First-principles data

Formula, System, Theory, Remark, Result
unsupported 5-cation-layer HfO2 (111) slab cleaved from the cubic Fm-3m phase, H2O coverage of 4 per 44 Å² on each side, one-shot HSE06 on r2SCAN+rVV10 orbitals and geometries, "not checked against measurements; the film left that phase as it relaxed, and what it became depends on the search; some molecules are loosely bound and turn easily; sensitive to the arrangement of H; the k-mesh can miss a band edge", ionisation energy I measured to the upper of the slab's two vacuum levels 6.21 eV; ionization potential (IP) at the face with the lower vacuum level 6.14 eV
"t-Hf0.5Zr0.5O2 (112) slab in vacuum (P42/nmc, 8 cation layers)", "indexing cell 3.6 × 3.6 × 5.2 Å, alternate-plane Hf/Zr order, substitution per face: 3 NH for O per 37 Å²", one-shot HSE06 on r2SCAN+rVV10 orbitals and geometries, this method missed its lab check; sensitive to the arrangement of H; the k-mesh can miss a band edge, ionization energy from the bulk VBM averaged over both surfaces 6.28 eV
Pca2_1 ZrO2 (101) slab in vacuum (8 cation layers), "top and bottom surfaces each with 3 adsorbed H2O per 37 Å² cell, polar direction c", r2SCAN+rVV10, not checked against measurements; it may have no barrier to the lower form; sensitive to the arrangement of H; only metastable; the k-mesh can miss a band edge, ionisation potential at the positive polar surface 4.36 eV; ionization energy (IE) at the face with negative polarization charge 6.85 eV; E_ea (positively polarised face) 1.44 eV; EA of the negatively polarized surface 3.93 eV; computed energy band gap (counting any surface states) 2.9 eV